r²SCAN predicts that a Ga atom (bonded to 5 O at 1.86 to 2.24 Å) in am-Ga₂O₃ (defect-free, quenched sample 2) (remark: such values missed their lab check; a learned potential made the glass) has a quadrupole coupling C_Q of ⁷¹Ga of 10.3 MHz and a field-gradient asymmetry η of 0.58.
detailed balance with unit sticking on optB88-vdW//rev-vdW-DF2 predicts that Rh(hfac)(CO)2 adsorbed on Rh(211) (hfac: hexafluoroacetylacetonate) (remark: the same calculation in rev-vdW-DF2 missed its lab check on binding energies) has a log10 of the desorption rate constant in s⁻¹ (200 °C) of -23.9, a log10 of the desorption rate constant in s⁻¹ (300 °C) of -16.7 and a log10 of the desorption rate constant in s⁻¹ (400 °C) of -11.6.
RPBE-D3//r2SCAN+rVV10 predicts that AsH₃ adsorbed on F-terminated Si(100)-(2×1) with one F per dimer atom (coverage 0.85 per nm², intact) (remark: not checked against measurements) has an adsorption energy (negative if bound) of -0.17 eV.
RPBE//rev-vdW-DF2 gives adsorbed SiH₂I₂ on tetragonal MoSi₂(112) (Si termination, 12.1 O/nm² preadsorbed) (1.24 nm² cell) (remark: the same calculation in rev-vdW-DF2 missed its lab check on clean surfaces; the surface itself rearranges; the layer has a lower arrangement that the search missed; may include a further rebuilding of the surface) an adsorption energy (negative if bound) of 0.22 eV.
LAK + Boltzmann transport with a constant relaxation time predicts that Mg3Pd (P63cm) (r2SCAN structure) (remark: the same calculation in r2SCAN missed its lab check on Hall coefficients for a constant mean free path) has an ordinary weak-field Hall coefficient at 295 K (negative if electron-like) (field along a) of 2.29 ×10⁻¹⁰ m³/C, an ordinary weak-field Hall coefficient at 295 K (negative if electron-like) (field along c) of -0.493 ×10⁻¹⁰ m³/C and an ordinary weak-field Hall coefficient at 295 K (negative if electron-like) (averaged over directions) of 1.37 ×10⁻¹⁰ m³/C.
ωB97M-V/SMD//B3LYP-D4 with no outer waters predicts that the aqueous conversion of [Mn(C2H7NO)(H2O)4]²⁺ (octahedral, sextet, ligand bound by 1 alcohol OH and 1 amine N, protonated at coordinated alcohol O) to [Mn(C2H7NO)(H2O)3]²⁺ (trigonal bipyramidal, sextet, ligand bound by 1 alcohol OH and 1 amine N, protonated at coordinated alcohol O) (balanced by liquid water; ligand, in any protonation state: ethanolamine) (remark: not checked against measurements) has a standard Gibbs energy change at 25 °C of 15.7 kJ/mol.
r2SCAN + Boltzmann transport with a constant mean free path gives Ni3Bi2S2 (C2/m) (r2SCAN structure, axes c < b < a) (remark: not checked against measurements) a transverse orbital magnetoresistance Δρ/ρ (averaged over three axes, with field times mean free path at 100 T nm) of 1.4 %, a transverse orbital magnetoresistance Δρ/ρ (averaged over three axes, with field times mean free path at 1000 T nm) of 41 %, a longitudinal orbital magnetoresistance Δρ/ρ (averaged over three axes, with field times mean free path at 100 T nm) of 0.79 % and a longitudinal orbital magnetoresistance Δρ/ρ (averaged over three axes, with field times mean free path at 1000 T nm) of 18 %.
RPBE predicts that an isolated Cu adatom on Cu(100) with 0.25 ML of Zr substituted into the surface layer (remark: not checked against measurements; a lower route may have been missed; the adatom is metastable, as it's lower once it enters or rearranges the surface; the adatom is partly embedded, or the surface buckles under it; the added element's arrangement is assumed) has a hopping diffusion barrier in the easiest direction of 0.586 eV and a barrier for exchange with a surface atom of 0.326 eV.
HSE06 + one-dimensional multiphonon theory gives F at an interstitial site neighboring H at an interstitial site in monoclinic hafnium(IV) oxide (net spin 0 μB at charge 0 and 1 μB at charge -1) (remark: one charge is never the lowest (negative U); from an extrapolated curve; such values missed their lab check badly, and real capture can be far faster) a direct multiphonon capture cross-section at 300 K (electron capture at charge 0) of 2.6e-16 cm², a direct multiphonon capture cross-section at 150 K (electron capture at charge 0) of 2.3e-17 cm², a direct multiphonon capture cross-section at 450 K (electron capture at charge 0) of 8.3e-16 cm², a direct multiphonon capture coefficient at 300 K (electron capture at charge 0) of 2.4e-09 cm³/s and an activation energy of the capture cross-section near 300 K (electron capture at charge 0) of 0.08 eV.
PBE0-D3(BJ) predicts that gaseous La(acnac)3 (acnac: 4-methylamino-3-penten-2-onato) has a shortest La-N distance (centre to ligand) of 2.556 Å, a longest La-N distance (centre to ligand) of 2.594 Å, a shortest La-O distance (centre to ligand) of 2.344 Å, a longest La-O distance (centre to ligand) of 2.355 Å, an intrinsic atomic orbital charge on the central La of 1.29 e and a Bader charge on the central La of 2.25 e.
optB88-vdW//r2SCAN+rVV10 predicts that the reaction [C5H4N]* + Hf(NMe2)4 → NMe2* + [C5H4N]Hf(NMe2)3* (Hf(NMe2)4 = tetrakis(dimethylamido)hafnium) at a full inhibitor layer of pyridine (bound by pyridine → C5H4N* + ½ H2; 4.7 per nm²) on bare W(110) slab (1.48 nm² cell) (remark: not checked against measurements; from a constrained structure, not a true saddle) has a transition-state energy (relative to the separated reactants) of 4.04 eV and an activation barrier (from the adsorbed state) of 4.88 eV.
RPA@PBEsol//r2SCAN+rVV10 gives AlMe3 adsorbed on bare α-Al2O3(0001) (coverage 0.73 per nm², intact) (remark: not checked against measurements; counts from the monomer, though the vapour can be largely dimers; at best metastable, as a reacted form is lower in r2SCAN+rVV10) an adsorption energy (negative if bound) of -3.43 eV.
HSE06 gives Te substituting for O in α-quartz silicon(IV) oxide (P3₂21) (in its lowest form at each charge) (remark: not checked against measurements) a relaxation volume (charge 0) of 52.2 Å³, a slope of the formation energy with tensile biaxial strain in the (001) plane (charge 0) of -199 meV/%, a slope of the formation energy with tensile strain under uniaxial stress along [100] (charge 0, minimum over orientations) of -139 meV/% and a slope of the formation energy with tensile strain under uniaxial stress along [100] (charge 0, maximum over orientations) of -67 meV/%.
r2SCAN + SOC + Boltzmann transport with a constant relaxation time predicts that γ-MoC (P-6m2) (r2SCAN structure) (remark: the same calculation in r2SCAN missed its lab check on Hall coefficients for a constant mean free path) has an ordinary weak-field Hall coefficient at 295 K (negative if electron-like) (field along a) of 5.79 ×10⁻¹⁰ m³/C, an ordinary weak-field Hall coefficient at 295 K (negative if electron-like) (field along c) of 8.16 ×10⁻¹⁰ m³/C and an ordinary weak-field Hall coefficient at 295 K (negative if electron-like) (averaged over directions) of 6.58 ×10⁻¹⁰ m³/C.
scalar-relativistic MP2 predicts that an isolated neutral He–Cs atom pair (lowest electronic state found, relative to the separate atoms) (remark: not checked against measurements) has an interaction energy (2.6 Å apart) of 0.253 eV, an interaction energy (2.8 Å apart) of 0.168 eV, an interaction energy (3 Å apart) of 0.121 eV, an interaction energy (3.25 Å apart) of 0.087 eV and an interaction energy (3.5 Å apart) of 0.064 eV.
BEEF-vdW on rescaled rev-vdW-DF2 geometries gives Pt in place of one Si atom 0.6 Å below the Ni-terminated δ-Ni2Si(100) surface (axes b < a < c) (remark: the same calculation in rev-vdW-DF2 missed its lab check on pure metals) a segregation energy (from the like site 3.5 Å deep, negative if this site is favored) of -0.24 eV.